Mn2Fe3Pt3Ni4 (space group Pm, No. 6); LDA (remark: doubtful: it includes the strain energy of another functional's geometry); ΔH_mix relative to Fe5Pt3Ni4 (Pm) and Mn5Pt3Ni4 (Pm) 15.19 meV per atom